DFT results

Formula; Symmetry; Case; Method; Remark; Result
IrNi₃; #123; (110)-oriented surface, 7.3 Å film; HISS; doubtful: the cells may be in different spin or electronic states, so their differences needn't come from the stated change; "DOS within ~0.2 eV of E_F 0.194 states/eV per atom; near-E_F spin polarization -6.00 %; maximum site-projected spin moment 1.196 μ_B"
α-dimagnesium tricarbide; -; Li at the Mg position (Li_Mg), 1 in 16; DFT (r2SCAN); doubtful: the moment doesn't fit the electron count, so bands are partly filled on this k-mesh; "net spin magnetic moment per cell 0.778 μ_B; maximum site-projected spin moment 0.050 μ_B"
famatinite-type InGa₃N₄; -; (100)-oriented surface, 11.6 Å film; hybrid DFT (HSE06); -; conduction band minimum below the vacuum level 3.27 eV
Hf₄Se; #122; (100)-oriented surface, 8.2 Å film; optB88-vdW; -; calculated E_gap 0.00 eV
AgAlSiSe₄; #82; -; MACE-MPA-0 (machine-learned potential); -; formation energy -0.54 eV per atom
VMo₆; #166; -; HSE12s; -; DOS within ~0.4 eV of E_F 0.419 states/eV per atom
IrIn₃; #63; (010)-oriented surface, 9.6 Å film; hybrid DFT (HSE06); doubtful: it includes the strain energy of another functional's geometry; surface energy γ 0.87 J/m^2
RbCrSe₂; #164; (11-20)-oriented surface, 7.6 Å film; mBEEF; -; maximum site-projected spin moment 3.307 μ_B
Pd2In3; P-3m1; Ti substituting for In (6-fold site), 1 in 18; HSEsol; -; DOS within ~0.4 eV of E_F 0.282 states/eV per atom
Ba₂Ca₇Se₃Te₆; #8; -; DFT (LDA); -; "directional harmonic mean hole mass ⟨1/m_h*⟩⁻¹ 0.342 m0; Ca₃SeTe₂–Ba₃SeTe₂ mixing energy (P-3m1 endmembers as reference) 36.60 meV/atom"
Sr₂IrAuC; #123; Ba at the Sr position (Ba_Sr), 1 in 12; r2SCAN+SOC; -; DOS within ~0.4 eV of E_F 0.341 states/eV per atom
MgZnMo₂N₄; #164; P at the N position (P_N) (next to 3 Mg and 3 Mo), 1 in 16; DFT (r2SCAN); -; "lattice parameter a 2.936 angstrom; lattice constant c 10.97 angstrom; avg. dopant–NN distance (6 neighbors) 2.308 angstrom; ΔV_atom/V_atom 3.959 %"